Simulation summary

compound, space group, theory, bulk modulus [GPa]
ordered Ta0.5Nb1.5C, No. 31, PET-MAD-S 1.6 (machine-learned potential), 215
PtNiSb4, No. 10, DFT-PBEsol, 107
ordered Mg1.5Cd0.5Cu3Si, No. 156, MACE-MPA-0 (machine-learned potential), 95
WRh3, Pmmn, SevenNet-l3i5 (machine-learned potential), 261